* rhombohedral MgPt3Se8 (R-3m, rhombohedral): rVV10 DOS within ~0.4 eV of E_F 0.496 states/eV per atom, elastic constant C11 98.45 GPa, elastic constant C12 43.33 GPa, elastic constant C13 24.07 GPa, elastic constant C33 69.95 GPa, elastic constant C44 -4.50 GPa
* orthorhombic FeIr5 (Cmmm, orthorhombic), +1.2% strain applied along the [100] axis: r2SCAN DOS within ~0.4 eV of E_F 0.901 states/eV per atom, maximum zone-centre vibrational frequency of the computational cell 218.0 1/cm, maximum atom-resolved spin moment 3.251 μ_B, strain energy 2.244 meV/atom, tension-positive uniaxial stress 4.374 GPa
* cubic RuGe (Pm-3m, cubic): r2SCAN DOS within ~0.4 eV of E_F 0.215 states/eV per atom, modulus of rigidity (Hill average) 76.73 GPa, isotropic Young's modulus in the Voigt–Reuss–Hill (VRH) scheme 207.3 GPa, elastic constant C11 430.8 GPa, elastic constant C12 131.8 GPa, elastic constant C44 47.39 GPa
* monoclinic Cu3InGa2Te6 (Cm, monoclinic): BEEF-vdW DOS within ~0.4 eV of E_F 0.217 states/eV per atom, energy of mixing ΔE_mix (reference states: CuGaTe2 and CuInTe2, both in space group R3m) 0.199 meV/atom